Computed values

At the HSE06 level, the BaIrNiAs2 (100) surface (space group I-4m2) (4.0 Å thin film) shows a density of states within about 0.2 eV of the Fermi level of 0.567 states/eV per atom.
According to HSE06, Mg3PdZn (space group C2/m) has a density of states within about 0.2 eV of the Fermi level of 0.248 states/eV per atom.
According to r2SCAN, the Ba2Au2SnAs (11-20) surface (space group P-6m2) (9.2 Å thin film) has a density of states within about 0.2 eV of the Fermi level of 0.603 states/eV per atom.
According to PBEsol, a (10-11)-oriented film of Pt2Sn5 (~8 Å thick, outermost Sn replaced by Ge) (remark: doubtful) has a density of states within about 0.2 eV of the Fermi level of 0.466 states/eV per atom.
According to HSE06, the MgZr2In (100) surface (space group I4/mmm) (8.7 Å thin film) has a density of states within about 0.2 eV of the Fermi level of 0.789 states/eV per atom.
At the HSE12s+SOC level, the YScRuAg (110) surface (space group P4mm) (11.7 Å thin film) shows a density of states within about 0.2 eV of the Fermi level of 0.603 states/eV per atom.
According to LDA, the La5Se4S (110) surface (space group I4/mmm) (12.0 Å thin film) has a density of states within about 0.2 eV of the Fermi level of 0.559 states/eV per atom.
According to HSE06, the (001) surface of Sc3Au2Ga4 (space group C2/m) (14.6 Å film) has a density of states within about 0.2 eV of the Fermi level of 0.317 states/eV per atom.
According to vdW-DF2, the Y3Pd2Sn3 (10-10) surface (space group P-62m) (6.5 Å thin film) (remark: doubtful) has a density of states within about 0.2 eV of the Fermi level of 0.777 states/eV per atom.
According to LDA, the Pt4Pd4Zn (110) surface (space group I4/mmm) (5.8 Å thin film) has a density of states within about 0.2 eV of the Fermi level of 1.418 states/eV per atom.
According to MS1, the (110) surface of tetragonal CeC2 (space group I4/mmm) (15.7 Å film) (remark: doubtful: the average over energy may be far from the value at the Fermi level itself, and can even change the other way) has a density of states within about 0.2 eV of the Fermi level of 1.494 states/eV per atom.
According to LDA+SOC, the ScZrP2 (110) surface (space group P4/mmm) (7.9 Å thin film) has a density of states within about 0.2 eV of the Fermi level of 0.303 states/eV per atom.